HSE gives an As dangling bond (backed by two Ga) with added SH near the interface of Al2O3 on As-terminated GaAs(001) (depth 0.7 Å in the GaAs, upper As-terminated (001) face against Al₂O₃, interface 1) (remark: one site in one model; one charge is only metastable; a lower structure may be missing; the passivant also bonds to other atoms; this method missed its lab check) an ε(+2/+1) − E_VBM, GaAs of -0.01 eV.